Simulation summary

At the PBEsol+SOC level, GdPd₂Ga₃ [No. 191] shows a net magnetization of 1.16 Bohr magnetons per atom.